Formula	System	Functional	Remark	Result
a single Ru adatom on Ru(0001) with Pt in a quarter of its top layer	-	transition-state theory on r²SCAN+rVV10	not checked against measurements; the added element's arrangement is assumed	rate per path of hopping in the easiest direction (25 °C) 0.024 s⁻¹; rate per path of hopping in the easiest direction (100 °C) 18 s⁻¹; rate per path of hopping in the easiest direction (250 °C) 35000 s⁻¹; rate per path of hopping in the easiest direction (400 °C) 2.3e+06 s⁻¹
reaction Ni(iPr-amd)2(g) + 2 SiH4(g) → NiSi2(s) + 2 CH3CH(CH3)NCHCH3(g) + 2/3 CH3CHCH2(g) + 2 CH3CN(g) + 5 H2(g)	iPr-amd: N,N'-diisopropylacetamidinate	ωB97M(2) with measured sublimation enthalpies and rev-vdW-DF2's formation energy of the solid	the same calculation in ωB97M-V missed its lab check	reaction enthalpy at 298 K 0.81 eV